Computed values

Formula; Case; Functional; Remark; Result
aqueous complexation reaction [Ru(H2O)6]³⁺ + S2O3²⁻ = [Ru(S2O3)(H2O)5]⁺ + H2O; ligand, in any protonation state: thiosulfate; LC-ωPBE-D3(BJ)/SMD//B3LYP-D4 with no outer waters; "the same calculation in ωB97M-V/SMD missed its lab check; the method's mean absolute error on like measurements is 8.8 log units"; binding constant expressed as log10 K at 25 °C 28.1
reaction of [Co(NO3)(H2O)5]⁺ with NO3⁻ in water yielding dissolved [Co(NO3)2(H2O)3] plus 2 H2O; ligand, in any protonation state: nitrate; ωB97M-V/SMD//B3LYP-D4 with 12 explicit outer waters; "this method missed its lab check; the method's mean absolute error on like measurements is 1.8 log units"; "binding constant expressed as log10 K at 25 °C 0.7; Δ_rG° at 25 °C -3.8 kJ mol⁻¹"
reaction [Mn(H2O)6]²⁺ + C2O4²⁻ ⇌ [Mn(C2O4)(H2O)4] + 2 H2O in aqueous solution; ligand, in any protonation state: oxalate; r²SCAN-D4/SMD//B3LYP-D4 with 12 explicit outer waters; "the same calculation in ωB97M-V/SMD missed its lab check; the method's mean absolute error on like measurements is 1.9 log units"; binding constant expressed as log10 K at 25 °C 7.2
formation of [Ce(HO2)2(H2O)5]⁺ from [Ce(HO2)(H2O)6]²⁺ and HO2⁻ with release of H2O in aqueous solution; ligand, in any protonation state: peroxide; ωB97M-V/SMD//B3LYP-D4 with 12 explicit outer waters; "this method missed its lab check; the method's mean absolute error on like measurements is 1.8 log units"; "binding constant expressed as log10 K at 25 °C 4.4; Δ_rG° at 25 °C -25.2 kJ mol⁻¹"